Computed values

Mg-Pt compound MgPt2 [Pnma] / HSE06 / Debye temperature from elastic constants 295.8 K
CaTiS3 (calcium titanium sulfide) [Pm-3m] / LDA / ΔH_f -1.62 eV per atom